Calculated properties

HSE06 on r²SCAN geometries run on amorphous InGaZnO4 (a-InGaZnO4), In atom (bonded to 4 O; to 5 O without the defect; 2.06 Å from the defect) at an O vacancy (charge 0; the missing O was bonded to 3 In; nearest metals In at 1.7 Å, In at 1.8 Å, In at 2.1 Å, Zn at 3.1 Å and In at 3.2 Å) (remark: such values missed their lab check, which had only other elements; a learned potential made the glass) finished: ¹¹⁵In quadrupolar coupling constant C_Q = 197 MHz
LAK on r²SCAN geometries run on amorphous oxide with a metal composition of In:Ga:Zn = 3:1:1, In atom (bonded to 6 O; 3.78 Å from the defect) at interstitial H (charge -1; as H on metal; nearest metals In at 2.0 Å, In at 2.0 Å, In at 2.8 Å, In at 2.9 Å and In at 3.0 Å) (remark: such values missed their lab check, which had only other elements; a learned potential made the glass; usually not the lowest form at this charge; includes a lasting rearrangement of the glass) finished: ¹¹⁵In quadrupolar coupling constant C_Q = 196 MHz
LAK on r²SCAN geometries run on amorphous In2O3 (a-In2O3), In atom (bonded to 6 O at 2.19 to 2.26 Å), pristine structure from quench run 3 (remark: such values missed their lab check, which had only other elements; a learned potential made the glass) finished: ¹¹⁵In quadrupolar coupling constant C_Q = -84 MHz